We ran r2SCAN on monoclinic Sr2Pt2In in C2/c, monoclinic (r²SCAN geometry, b < c < a setting) and found that its ⟨v_F⟩ is 4.45 ×10⁵ m/s. We ran PBE0-D3(BJ)//ωB97X-D3(BJ) on gaseous GaMe2(NMe2) (name: (dimethylamido)dimethylgallium) (remark: not checked against measurements) and found that its adiabatic ionisation energy is 7.29 eV. We ran r²SCAN+rVV10 on the reaction O-H* + HfCp2Me2 → O-Hf(C5H5)2Me* + CH4 (first ligand exchange) on m-HfO2(-111) surface with mixed hydroxylation, 2.3 bridging and 2.3 terminal OH per nm² (A = 1.31 nm² per surface cell) (remark: not checked against measurements) and found that its E_ads before reaction (negative = bound) is -1.22 eV, its reaction energy from separated reactants to separated products is -2.57 eV, its ΔE_rxn from the separated reactants to the separated products, at the most favourable site found is -2.72 eV, its reaction energy from separated reactants to adsorbed products, before desorption is -2.94 eV and its desorption energy of the volatile product is 0.37 eV. When the reaction Si-O + H2 → Si-H + H-O of one molecule with one Si-O bond in fluorine-doped silicate glass (SiOF) with 7 at% F (Si36F8O68 supercell) (one site chosen for a low TS energy: bond length 1.62 Å, Si under attack bound to 1 F and 3 O, departing O bound to 2 Si, ∠Si–O–Si = 122°) is calculated with PBE0-D3(BJ) on r²SCAN+rVV10 geometries (remark: the same calculation in r2SCAN+rVV10 missed its lab check on reaction energies; the glass is a bond-switching model), the product-state energy with the free molecule plus empty glass as the zero of energy (negative = more stable) is 1.08 eV. When titanium tin carbide MAX phase is calculated with r2SCAN (remark: not checked against measurements), the EPC constant λ is 0.266, the λ_tr along the a axis is 0.300, the λ_tr along the c axis is 0.299 and the logarithmically averaged phonon energy ħω_log is 28.7 meV. We ran rev-vdW-DF2 on one W adatom on a bare (001)-oriented surface of the tetragonal W2N polymorph with the β-Mo2N crystal structure (remark: the surface is metastable, as it has a lower form) and found that its nearest-neighbor W distance at the saddle point of the minimum-barrier hop is 2.37 angstrom, its adatom z coordinate at the saddle point of the easiest hop, with the clean surface's topmost atom at z = 0 is 1.57 angstrom, its Bader charge at the transition state of the lowest-barrier hop is 0.06 e and its unsigned Hirshfeld spin moment of the adatom in the transition state for the easiest hop is 0.00 μB. We ran PBE0-D3(BJ)//ωB97X-D3(BJ) on the gas-phase dissociative ionization e⁻ + Hf(MeCp)2Me → Hf(MeCp)2 + CH3⁺ + 2 e⁻ (remark: not checked against measurements; a ground state's spin is unsure) and found that its 0 K thermochemical threshold energy is 13.16 eV. We ran HSE06 on interstitial H in a stack of amorphous Al2O3 between Ru(0001) electrodes (9.0 Å from the electrode's outer plane at interface 2, in the amorphous Al2O3, 10.5×10¹³ per cm²) (remark: one site in one model; the charge is unsure; run without spin) and found that its stable charge state for E_F at the electrode Fermi level is 1 e. We ran PBEsol on orthorhombic iridium monosilicide (structure optimized with r2SCAN, axes chosen so that c > a > b) (remark: the lattice has imaginary phonons at 295 K in one or more functionals) and found that its specific Sharvin conductance, (111) plane is 0.586 ×10¹⁵ S/m². We ran rev-vdW-DF2//r²SCAN+rVV10 on the reaction PH3(g) + H* → PH2* + H2(g) (exchange with a surface group; the two bonds swap partners) at a surface Si atom at a step's edge on H-terminated Si(001)-(2×1) stepped surface whose SB step edges are not rebonded (A = 4.73 nm² per surface cell) (remark: not checked against measurements) and found that its activation energy from the adsorbed state is 2.15 eV, its relative energy of the transition state (zero = separated reactants) is 1.93 eV, its E_a,rev (from adsorbed products) is 2.08 eV and its overall reaction barrier, maximum energy rise from any state to a subsequent state, including product desorption is 2.15 eV. We ran optB88-vdW//rev-vdW-DF2 on H loss from cyclic C(CHC)CHCHCHCH* to cyclic C(CHC)CCHCHCH* and adsorbed H on Al-terminated RuAl(100) (remark: not checked against measurements) and found that its reaction energy at infinite separation of the adsorbed species is 0.33 eV. When the elementary step SiCl3F* → SiCl3* + F* on Si-terminated MoSi2(10-11) (hexagonal phase) is calculated with optB88-vdW//rev-vdW-DF2 (remark: the same calculation in rev-vdW-DF2 missed its lab check), the reaction barrier measured from the adsorbed reactant is 1.07 eV and the apparent activation energy relative to the gas-phase reactant is 0.55 eV.